r2SCAN+rVV10 gives CoTeBr (P3m1, no. 156) an electron effective mass m* of 1.76 m_e.

rev-vdW-DF2 gives Ta₂SiSeTe (P3m1, no. 156) a volume per atom of 21.7 A^3/atom.

HSE06 gives ordered Mg₀.₅Zn₀.₅Se (R3m, no. 160) (+2.4% biaxial strain in the (10-10) plane, other dimensions held) a calculated Eg of 2.42 eV.

r2SCAN+SOC gives Ag₈In₂SnPbSb₄ (Cmmm, no. 65) a ΔEf of 0.17 eV atom⁻¹.

rVV10 predicts that C6H4BrNO (P21) has a min. optical phonon freq. at Γ (imag. as negative) of 31.80 cm⁻¹.

LDA gives Pb2AlTaO6 (P4/mmm) (P4/mmm order with 67% unlike pairs) a volume per atom of 11.8 A^3/atom.

rVV10 predicts that C₁₀H₆Se₂ (P1̄, no. 2) (at 1 GPa) has an electron effective mass m* of 1.20 m_e.

optB88-vdW predicts that C8H8O2S2 (P-1) has a calculated minimum vertical band gap of 1.332 eV.

r2SCAN gives Mn₂Ag₅Ga (P2/m, no. 10) a volume per atom of 16.8 A^3/atom.

PET-MAD-S 1.6 (machine-learned potential) gives Zn2Hg2SSe3 (P3m1) a volume per atom of 25.2 A^3/atom.

N12 predicts that FePt₂Ag (P4/mmm, no. 123) has a magnetization M of 0.84 μ_B/atom.

HSE06 predicts that MgBe₃Se₄ (P4̄3m, no. 215) (+3% biaxial strain in the (001) plane, other dimensions held) has a calculated minimum vertical band gap of 3.576 eV, a hole conductivity effective mass (directional harmonic mean) of 0.478 m_e, a strain energy per atom of 16.29 meV atom⁻¹ and an average in-plane normal stress (+ tensile, − compressive) of 4.295 GPa.